Simulation summary

[r²SCAN] amorphous InGaZnO₄ quenched at 3 K/ps, O atom (bonded to 1 In, 1 Ga and 2 Zn; 2.64 Å from the defect) at an O vacancy holding one H (charge -1; as H on metal; the missing O was bonded to 2 Ga and 2 Zn; nearest metals Zn at 1.3 Å, Zn at 1.6 Å, Ga at 2.3 Å, In at 2.8 Å and Ga at 3.2 Å) (remark: such values missed their lab check; a learned potential made the glass; it may ionize in a larger cell; metals trap two of the electrons, and in HSE06 such forms are almost never as stable as charge +1): quadrupole coupling C_Q of ¹⁷O = -2.98 MHz, field-gradient asymmetry η = 0.24
[r²SCAN] moly disilicide (I4/mmm), freestanding NW (wire axis ∥ [110], D = 0.95 nm), longitudinal transport at 300 K, one 24-atom Mo₈Si₁₆ unit per period, from projections onto atom-centered spheres (remark: partly reconstructed from the ideal cut; magnetic here, unlike the bulk, perhaps spuriously; functionals differ widely on its moments; another spin state competes; the k-mesh may miscount a channel): share of the ballistic conductance (on the undercoordinated atoms) = 81.0 %
[ωB97M-V/SMD//B3LYP-D4 with no outer waters] aqueous [Fe(C₂H₆O₇P₂)(H₂O)₄] complex, octahedral, quintet, ligand bound by 2 phosphoryl O, protonated at alcohol O and phosphoryl O ×2; ligand, in any protonation state: 1-hydroxyethane-1,1-diphosphonate: lowest Wiberg bond order from Fe to the ligand's phosphoryl O = 0.16, highest Wiberg bond order from Fe to the ligand's phosphoryl O = 0.22, lowest Wiberg bond order from Fe to water = 0.14, highest Wiberg bond order from Fe to water = 0.16
[r²SCAN+rVV10] bare W(110) following fluorine adsorption, 10.6 × 10¹⁴ cm⁻² F added, reaction F(g) → F(surface), 0.85 nm² slab cell (remark: this method missed its lab check): mean reaction energy (from zero up to this coverage) = -5.06 eV